compound & system & functional & remark & out-of-plane electric field E_z inside the film (negative if antiparallel to P) [MV/cm] \\
\hline
ferroelectric Pca2_1 Hf0.5Zr0.5O2(001) film sandwiched between Mo(110) electrodes under short-circuit conditions & 8 cation planes thick, ordered alloy, bcc Mo strained to fit the film, abrupt single-domain model, polarization counted from cubic fluorite, with 1 O added for each outermost cation at its top interface, polarized away from the top interface & PBEsol on r2SCAN+rVV10 geometries & not checked against measurements & -1.9 \\
short-circuited TiN(111)/Pca2_1-Hf0.5Zr0.5O2(001)/TiN(111) heterostructure with each electrode terminated by its Ti plane & 8 cation planes thick, ordered alloy, at -1% biaxial strain, rock-salt TiN strained to fit the film, abrupt single-domain model, polarization counted from cubic fluorite & PBEsol on r2SCAN+rVV10 geometries & not checked against measurements & 0.3 \\